When TlLuCdTe3 [No. 63] is calculated with HSE06, the calculated band gap is 1.77 eV.